Calculated properties

With GGA-PBE, we obtain for Rh2Si (space group Pnma) a bulk modulus B of 225 GPa.
Calculations on IrW$_{3}$ (space group P6$_{3}$/mmc) with r²SCAN yield a magnetization M of 0.0 μ_B/atom.
Calculations on Hf3Ti2Pt3C (space group P63/mcm) with r²SCAN yield a ρ$_{calc}$ of 14.10 g/cm3, an energy relative to competing phases of 30 meV atom⁻¹, an E$_{coh}$ of 6.95 eV atom⁻¹ and a density of states at the Fermi level of 0.54 per eV per atom.
Calculations on Pt4Se3S (space group P-42m) with r2SCAN+rVV10 yield a bulk modulus B of 128 GPa.
With r²SCAN, we obtain for silver copper sulfide (space group P6$_{3}$/mmc) a ρ$_{calc}$ of 6.82 g/cm3, an energy relative to competing phases of 72 meV atom⁻¹, an E$_{coh}$ of 3.36 eV atom⁻¹ and a density of states at the Fermi level of 0.03 per eV per atom. Experimentally, AgCuS (stromeyerite, Cmcm) has a density of 6.26 g/cm³ (from X-ray cell).
With r²SCAN, we obtain for Fe$_{2}$LiRbO$_{4}$ (space group Pma2) a max. atomic moment of 3.49 μB, a saturation magnetisation μ_0M_s of 0.00 T and a min(E$_{non}$-FM) − E$_{FM}$ of -437 meV per magnetic atom.
With r2SCAN+rVV10, we obtain for GaFeCa$_{2}$O$_{5}$ (space group Ima2) a max. atomic moment of 3.75 μB, a saturation magnetisation μ_0M_s of 0.00 T and a min(E$_{non}$-FM) − E$_{FM}$ of -228 meV per magnetic atom.
With r²SCAN, we obtain for Lu$_{4}$N$_{2}$S$_{3}$ (space group Pnnm) a magnetization M of 0.0 μ_B/atom.
Calculations on Ruddlesden-Popper MnSr$_{2}$O$_{4}$ with r2SCAN+U yield a ρ$_{calc}$ of 5.45 g/cm3 and an energy relative to competing phases of -6 meV atom⁻¹.
Calculations on Au$_{2}$Nb$_{2}$Ta (space group I4/mmm) (NSP calculation) with r²SCAN yield a formation enthalpy of -0.2 eV atom⁻¹.
With r²SCAN, we obtain for the (221) surface of Y3Zn (space group Pm-3m) a surface formation energy of 0.8 J/m².
Calculations on Gd2TeSe2 (space group Immm) with r2SCAN+rVV10 yield a V/N of 33 Å³ per atom.
Calculations on OsFeF$_{8}$ (space group C2/m) with r2SCAN with spin-orbit coupling in second variation yield a r2SCAN m$_{orb}$ at the site with the largest local moment of 0.018 μB.
With optB86b-vdW, we obtain for Cs5TlTe2S (space group Pm) a V/N of 44 Å³ per atom.
Calculations on Mn$_{3}$Cs$_{4}$Cl$_{12}$ (space group Im$\bar{3}$m) with r2SCAN+U yield a ρ$_{calc}$ of 3.44 g/cm3 and a density of states at the Fermi level of 0.105 per eV per atom.
With GGA-PBEsol, we obtain for sodium lutetium tungstate (space group I$\bar{4}$) a ρ$_{calc}$ of 7.90 g/cm3.
Calculations on ReCoF$_{6}$ (space group R$\bar{3}$) with GGA-PBE yield a V/N of 14 Å³ per atom.
With HSE, we obtain for AlLuCs$_{2}$O$_{4}$ (space group I$\bar{4}$) a V/N of 20 Å³ per atom.
With r²SCAN, we obtain for CaTe$_{2}$O$_{5}$ (space group P2$_{1}$/c) a magnetization M of 0.0 μ_B/atom.
Calculations on corundum-type Nb$_{2}$Mg$_{4}$O$_{9}$ with r2SCANh yield a computed smallest valence-to-conduction band separation at the same k-point of 5.08 eV, a ρ$_{calc}$ of 4.43 g/cm3 and an energy relative to competing phases of -17 meV atom⁻¹.
With r2SCAN+rVV10, we obtain for CdMg$_{2}$Sb$_{2}$ (space group Cm) a V/N of 29 Å³ per atom.
Calculations on CoFeY (space group P4/nmm) with GGA-PBE yield a ρ$_{calc}$ of 6.40 g/cm3, an energy relative to competing phases of 70 meV atom⁻¹, an E$_{coh}$ of 4.79 eV atom⁻¹ and a density of states at the Fermi level of 0.91 per eV per atom.
Calculations on La3CoN5 (space group I4/mcm) with r²SCAN yield a ρ$_{calc}$ of 6.89 g/cm3, an E$_{coh}$ of 5.42 eV atom⁻¹ and a density of states at the Fermi level of 0.439 per eV per atom.
Calculations on K2GdCuMo2O10 (space group P-1) with HSE yield a max. atomic moment of 6.88 μB, a saturation magnetisation μ_0M_s of 0.00 T and a min(E$_{non}$-FM) − E$_{FM}$ of 0.0 meV per magnetic atom.